Q: What does PBEsol give for the (110) surface of Ca3Al2Ge4 (space group C2/m) (15.4 Å film)?
A: The surface energy σ is 0.87 J m⁻².